Calculated properties

Cu3ZnV4O14 (P1) / Boltzmann equation in the hybrid HSE06 (remark: without scattering by spins) / max-to-min anisotropy ratio of the phonon thermal conductivity at 300 K from HSE06 BTE calculations: 2.37 / smallest principal value of the HSE06 BTE lattice thermal conductivity tensor at 300 K: 0.97 W/m·K / κl,avg (HSE06, T = 300 K): 1.79 W/m·K